DFT results

Within HISS, C on O's site in alpha-quartz SiO2 in P3221 (net spin 1 μB at charge +1 and 2 μB at charge 0, in a metastable form at charge 0) (remark: one charge is never the lowest (negative U)) is found to have a mass-weighted displacement ΔQ between the charge states (+1/0) of 11.56 amu^½ Å and a largest displacement of an atom between the charge states (+1/0) of 0.85 Å.
Substitutional Rh on the Ga site (Rh_Ga) in hexagonal gallium nitride (total spin moment of 2 μB in the 0 charge state and 3 μB in the -1 charge state) was studied in HSE06, where its mass-weighted displacement ΔQ between the charge states (0/-1) equals 1.55 amu^½ Å and its largest displacement of an atom between the charge states (0/-1) equals 0.21 Å.
Within DD-r²SCAN, substitutional Cu on the Hf site (Cu_Hf) in HZO (HfZrO4) in Pc, no. 7 (M_tot = 3 μ_B at q = +2, M_tot = 4 μ_B at q = +1, metastable state at q = +1) (remark: the same atoms are lower as another defect; one charge is never the lowest (negative U)) is found to have a mass-weighted displacement ΔQ between the charge states (+2/+1) of 3.13 amu^½ Å and a largest displacement of an atom between the charge states (+2/+1) of 0.28 Å.
Within r²SCAN, substitutional Se on the C site (Se_C) in 4H-silicon carbide (at a hexagonal (h) C lattice site, total spin moment 0 μB in the +2 charge state and 1 μB in the +1 charge state) is found to have a mass-weighted displacement ΔQ between the charge states (+2/+1) of 1.42 amu^½ Å and a largest displacement of an atom between the charge states (+2/+1) of 0.20 Å.
Within HSE06, an O vacancy near the interface of GeO2 on Ge(001) (3.5 Å into the amorphous GeO2 from interface 2, at a site bonded to 2 Ge) (remark: one site in one model; one charge is only metastable; this method missed its lab check; includes rebonding) is found to have a mass-weighted displacement ΔQ between the charge states (+2/+1) of 13.7 amu^½ Å.
Within DD-r²SCAN, substitutional Cr on the Si site (Cr_Si) in beta-silicon nitride (total spin moment of 2 μB in the 0 charge state and 3 μB in the -1 charge state) is found to have a mass-weighted displacement ΔQ between the charge states (0/-1) of 1.27 amu^½ Å and a largest displacement of an atom between the charge states (0/-1) of 0.13 Å.
Within HISS, substitutional Ni (Ni_C) in diamond (carbon) (total spin moment of 2 μB in the 0 charge state and 3 μB in the -1 charge state) (remark: the spin is unsure) is found to have a mass-weighted displacement ΔQ between the charge states (0/-1) of 0.86 amu^½ Å and a largest displacement of an atom between the charge states (0/-1) of 0.09 Å.
Within r²SCAN, the Li–vacancy complex (Li_Zn–V_O) in IGZO (InGaZnO4) in P2/m, no. 10 (cation-ordered model, O sublattice site surrounded by 3 In + 1 Zn at 2.12 Å on average, spin moment 0 μB at charge +1 and 1 μB at charge 0, higher-energy local minimum at charge +1) (remark: one charge is never the lowest (negative U); one charge would lose its carrier to a band) is found to have a mass-weighted displacement ΔQ between the charge states (+1/0) of 3.68 amu^½ Å and a largest displacement of an atom between the charge states (+1/0) of 0.17 Å.
A vacancy of Si in HfSiO4 in I41/amd (net spin 1 μB at charge -3 and 0 μB at charge -4, in a metastable form at charge -3) was studied in r²SCAN (remark: one charge is never the lowest (negative U); an unsure charge correction), where its mass-weighted displacement ΔQ between the charge states (-3/-4) equals 2.15 amu^½ Å and its largest displacement of an atom between the charge states (-3/-4) equals 0.08 Å.
Interstitial F (F_i) in monoclinic zirconia in P21/c, no. 14 (M_tot = 1 μ_B at q = 0, M_tot = 0 μ_B at q = -1, metastable state at q = 0) was studied in DD-r²SCAN, where its mass-weighted displacement ΔQ between the charge states (0/-1) equals 2.84 amu^½ Å and its largest displacement of an atom between the charge states (0/-1) equals 0.25 Å.
Within HISS, substitutional Zr on the La site (Zr_La) in hexagonal lanthanum oxide in P-3m1, no. 164 (total spin moment of 1 μB in the 0 charge state and 0 μB in the -1 charge state) is found to have a mass-weighted displacement ΔQ between the charge states (0/-1) of 2.62 amu^½ Å and a largest displacement of an atom between the charge states (0/-1) of 0.10 Å.
Within HISS, the S–Ni complex (S_Si–Ni_i) in diamond cubic silicon in Fd-3m, no. 227 (M_tot = 1 μ_B at q = +1, M_tot = 0 μ_B at q = 0, metastable state at q = +1) (remark: it has rearranged away from the named sites) is found to have a mass-weighted displacement ΔQ between the charge states (+1/0) of 2.79 amu^½ Å and a largest displacement of an atom between the charge states (+1/0) of 0.28 Å.
Within HSE06, N on Ge's site next to a vacancy of Ge in diamond-cubic Ge in Fd-3m (net spin 1 μB at charge 0 and 0 μB at charge -1) (remark: the spin is unsure; depends on the cell's size) is found to have a mass-weighted displacement ΔQ between the charge states (0/-1) of 3.08 amu^½ Å and a largest displacement of an atom between the charge states (0/-1) of 0.24 Å.
Within HISS, substitutional Se on the Si site (Se_Si) in zinc blende GeSi in F-43m, no. 216 (ordered alloy, total magnetic moment 1 μB for q = +1 and 0 μB for q = 0) is found to have a mass-weighted displacement ΔQ between the charge states (+1/0) of 0.52 amu^½ Å and a largest displacement of an atom between the charge states (+1/0) of 0.01 Å.
Within r²SCAN, an O monovacancy (V_O) in c-indium oxide (total spin moment of 0 μB in the +2 charge state and 1 μB in the +1 charge state) (remark: one charge would lose its carrier to a band) is found to have a mass-weighted displacement ΔQ between the charge states (+2/+1) of 1.82 amu^½ Å and a largest displacement of an atom between the charge states (+2/+1) of 0.09 Å.
N on O's site in monoclinic HfO2 in P21/c (on the O site with 3 Hf neighbours at a mean 2.08 Å, net spin 1 μB at charge +6 and 0 μB at charge +5, in a metastable form at charge +5) was studied in HSE06 (remark: it has rearranged away from the named sites; an unsure charge correction), where its mass-weighted displacement ΔQ between the charge states (+6/+5) equals 3.59 amu^½ Å and its largest displacement of an atom between the charge states (+6/+5) equals 0.41 Å.
Within HSE06, interstitial-type H defect near the boundary of non-crystalline SiO2 on non-crystalline InGaZnO4 (d = 0.6 Å from interface 2 into a-SiO2, bonding: 1 O (q = +1), 1 In + 1 Zn (q = -1)) (remark: one site in one model; one charge is only metastable; includes a wider rearrangement of the stack; its depth differs with its charge; this method missed its lab check; includes rebonding) is found to have a mass-weighted displacement ΔQ between the charge states (+1/-1) of 21.5 amu^½ Å.
Substitutional P on the O site (P_O) in alpha-alumina (total spin moment of 0 μB in the +5 charge state and 1 μB in the +4 charge state) was studied in DD-r²SCAN (remark: it has rearranged away from the named sites; an unsure charge correction), where its mass-weighted displacement ΔQ between the charge states (+5/+4) equals 1.52 amu^½ Å and its largest displacement of an atom between the charge states (+5/+4) equals 0.15 Å.
Substitutional Sn on the Si site (Sn_Si) in sinoite (disilicon dinitride oxide) (total spin moment of 1 μB in the -1 charge state and 0 μB in the -2 charge state) was studied in DD-r²SCAN (remark: one charge is never the lowest (negative U)), where its mass-weighted displacement ΔQ between the charge states (-1/-2) equals 5.29 amu^½ Å and its largest displacement of an atom between the charge states (-1/-2) equals 0.80 Å.
Within r²SCAN, O on N's site in BN in F-43m (net spin 0 μB at charge +1 and 1 μB at charge 0) (remark: one charge is never the lowest (negative U)) is found to have a mass-weighted displacement ΔQ between the charge states (+1/0) of 1.43 amu^½ Å and a largest displacement of an atom between the charge states (+1/0) of 0.31 Å.
Within HSE06, O-vacancy defect near the interface of an amorphous Al2O3 film on amorphous In3GaZn2O8 (6.8 Å deep in the a-In3GaZn2O8 layer measured from interface 1, bonded to 1 Ga, 1 In and 2 Zn) (remark: one site in one model; one charge is only metastable; the glass itself may hold the carrier; includes a wider rearrangement of the stack; not converged with the cell's size; an unsure charge correction; a lower structure may be missing; this method missed its lab check; includes rebonding) is found to have a mass-weighted displacement ΔQ between the charge states (+2/0) of 21.1 amu^½ Å.
Within HISS, an oxygen divacancy (V_O–V_O) in wurtzite zinc oxide in P63mc, no. 186 (total spin moment of 1 μB in the +1 charge state and 0 μB in the 0 charge state) (remark: one charge is never the lowest (negative U); the pair isn't bound at some charges) is found to have a mass-weighted displacement ΔQ between the charge states (+1/0) of 5.37 amu^½ Å and a largest displacement of an atom between the charge states (+1/0) of 0.32 Å.
Within HISS, Hf on Ga's site in zinc-blende GaAs in F-43m (net spin 0 μB at charge +1 and 1 μB at charge 0) is found to have a mass-weighted displacement ΔQ between the charge states (+1/0) of 1.26 amu^½ Å and a largest displacement of an atom between the charge states (+1/0) of 0.03 Å.
dangling bond on a silicon atom with two nitrogen and one oxygen nearest neighbors, in the vicinity of the Si4O5N2/Si(001) interface (distance from interface 1 into the amorphous Si4O5N2: 4.1 Å) was studied in HSE06 (remark: one site in one model; one charge is only metastable; this method missed its lab check), where its mass-weighted displacement ΔQ between the charge states (+1/0) equals 3.2 amu^½ Å.